Calculated properties

According to DFT-PBEsol, tetragonal InAsO4 (I41/a) (remark: without LO-TO splitting) has an ω_max(Γ) of 776 1/cm. At the DFT-HSE06 level, Mg3La (Pm-3m) (remark: without LO-TO splitting) shows an ω_max(Γ) of 194 1/cm. At the PET-OMAD-S (machine-learned potential) level, orthorhombic MoTi2Si6 (C222) (remark: without LO-TO splitting) shows an ω_max(Γ) of 392 1/cm. At the DFT-PBEsol level, monoclinic AlScCs2Te4 (C2) (+3% biaxial strain in the (001) plane, other dimensions held) (remark: without LO-TO splitting) shows an ω_max(Γ) of 332 1/cm. According to SevenNet-l3i5 (machine-learned potential), tetragonal Co2ScBSi (I4mm) (remark: without LO-TO splitting) has an ω_max(Γ) of 549 1/cm. According to DFT-r2SCAN, TaVSn2 (I4mm) (remark: without LO-TO splitting) has an ω_max(Γ) of 224 1/cm. At the MACE-MPA-0 (machine-learned potential) level, tetragonal Ag3V2 (I4/mmm) (remark: without LO-TO splitting) shows an ω_max(Γ) of 191 1/cm. At the DFT-r2SCAN level, tetragonal Ga3Y6Mg2Si (I4mm) (-1.6% biaxial strain in the (001) plane) (remark: without LO-TO splitting) shows an ω_max(Γ) of 244 1/cm. According to DFT-PBEsol, rhombohedral ordered AlP0.4Sb0.6 (R3m) (remark: without LO-TO splitting) has an ω_max(Γ) of 431 1/cm. At the DFT-HSE06 level, tetragonal Co2CaSiSb (I4mm) (+2.4% biaxial strain in the (001) plane, other dimensions held) (remark: without LO-TO splitting) shows an ω_max(Γ) of 356 1/cm. At the MACE-MPA-0 (machine-learned potential) level, trigonal Al2CaSi2O8 (P-3) (remark: without LO-TO splitting) shows an ω_max(Γ) of 1135 1/cm. At the DFT-PBEsol level, B2AsN (P-4m2) (at 2 GPa) (remark: without LO-TO splitting) shows an ω_max(Γ) of 843 1/cm.